Simulation summary

[r2SCAN] NdPt3Be2 (space group P6/mmm, No. 191) (remark: 4f levels left out): calculated bandgap energy = 0.0 eV
[r²SCAN+U] Sr5Ti4O11(O2)2 (space group C2/m, No. 12): calculated bandgap energy = 1.6 eV